DFT results

Compound  Case  Theory  Remark  Solute segregation energy to the lowest-energy site from a substitutional site in bulk Ru (negative if bound) [eV]
Co in hcp Ru at the symmetric tilt grain boundary with boundary plane (11-24) and rotation axis [1-100]  area per solute atom of 0.65 nm²  RPBE  the same calculation in r2SCAN missed its lab check  -0.31